DFT results

PBE+D3(BJ) run on orthorhombic CdGa2As2 in Cmmm, at 2 GPa finished: volume = 20 Å³ per atom